Calculated properties

an N vacancy near the interface of Si3N4 on the polar faces of GaN (6.0 Å into the GaN from interface 2, the N face, (000-1), of GaN against Si3N4, at a site bonded to 4 Ga, Fermi level at the VBM of GaN, against N2 molecules) was studied in r²SCAN (remark: one site in one model; not checked against measurements), where its formation energy (charge +3) equals 2.04 eV, its formation energy (charge +2) equals 1.93 eV, its formation energy (charge +1) equals 1.84 eV, its formation energy (charge 0) equals 4.13 eV and its formation energy (charge -1) equals 6.60 eV. Within rev-vdW-DF2, the reaction Ru(Me-amd)2(CO)2* → Ru(CH3NC(CH3)NCH2)(Me-amd)(CO)2* + H* on Al-terminated RuAl(100) precovered with 22.3 Ru per nm² (1.61 nm² cell, Me-amd: N,N'-dimethylacetamidinate) (remark: this method missed its lab check on clean surfaces' barriers; an adsorbed state may be short-lived; the search may have missed a lower arrangement of the layer) is found to have an activation barrier from the adsorbed reactant of 0.55 eV. Within RPBE//rev-vdW-DF2, CO adsorbed on Ru/Si-terminated CsCl-type RuSi(110) precovered with 6.2 CO per nm² (simulation cell of 0.97 nm² in the surface plane) (remark: the same calculation in rev-vdW-DF2 missed its lab check on clean surfaces) is found to have an adsorption energy (negative if bound) of -0.75 eV and a change in adsorption energy from the clean surface (positive if weaker) of 0.65 eV. the reaction Ni(EtCp)2* → Ni(EtCp)* + (EtCp)* on Al/Ni-terminated NiAl(110) precovered with 7.3 CH3 per nm² (simulation cell of 1.64 nm² in the surface plane) was studied in r2SCAN+rVV10//rev-vdW-DF2 (remark: the same calculation in rev-vdW-DF2 missed its lab check on clean surfaces' barriers; the barrier may be too high, as the path starts above the reactants' lowest state; a lower path, on which other bonds change too, may exist; the clean surface's value is doubtful), where its energy of the transition state less that on the clean surface, both relative to the gas equals 1.97 eV. Within PBEsol with a finer k-mesh on r2SCAN+rVV10 geometries, a zero-bias junction of w-AlN(0001) with O-terminated RuO₂(101) on both sides (8 cation planes thick, rutile RuO2 strained to fit the film, single domain, polarized from bottom to top, with one N vacancy in the outermost layer at the bottom interface, one per 50 Å², neutral cell) (remark: not checked against measurements; an electrode reconstructed; the defect may be spread over several sites) is found to have a vacancy formation energy (relative to N2 at 0 K, uncorrected) of -1.37 eV. the gas-phase silylation Rh(Me-amd)(CO)2 + Si2H6 → Rh(SiH3)(CO)2 + SiH3N(C(CH3)(NCH3))(CH3) (Me-amd: N,N'-dimethylacetamidinate) was studied in transition-state theory with Eckart tunneling on ωB97M-V//ωB97X-D3(BJ) (remark: not checked against measurements; another path may be far faster), where its log10 of the reaction probability per collision (100 °C, high-pressure limit) equals -11.8, its log10 of the reaction probability per collision (200 °C, high-pressure limit) equals -10.5, its log10 of the reaction probability per collision (300 °C, high-pressure limit) equals -9.7 and its log10 of the reaction probability per collision (400 °C, high-pressure limit) equals -9.0. Within rev-vdW-DF2, the reaction Ru(C6H6)(chd)* → Ru(cyclo[CH2CHCHCHCHCH])(C6H6)* + H* on Ru(10-11) (chd: 1,3-cyclohexadiene) (remark: this method missed its lab check) is found to have an activation barrier from the adsorbed reactant of 0.82 eV and an energy of the transition state relative to the gas-phase reactant of -1.14 eV. Within r2SCAN ΔSCF, the nearest metal to an H on metal at an O vacancy holding two H (charge 0) in a-In–Ga–Zn–O with cation ratio In:Ga:Zn = 2:3:1 (remark: not checked against measurements; a learned potential made the glass; some sites include a lasting rearrangement of the glass) is found to have a core-level Ga 2p binding-energy shift (relative to its element's mean in the defect-free film, mean over 9 sites where that is Ga) of -0.20 eV, a core-level Ga 2p binding-energy shift (relative to its element's mean in the defect-free film, lowest of 9 sites where that is Ga) of -0.57 eV, a core-level Ga 2p binding-energy shift (relative to its element's mean in the defect-free film, highest of 9 sites where that is Ga) of 0.10 eV, a scatter (1σ) of the core-level Ga 2p binding-energy shift (over 9 sites where that is Ga) of 0.21 eV, a core-level In 3d binding-energy shift (relative to its element's mean in the defect-free film, mean over 5 sites where that is In) of 0.02 eV and a core-level In 3d binding-energy shift (relative to its element's mean in the defect-free film, lowest of 5 sites where that is In) of -0.16 eV.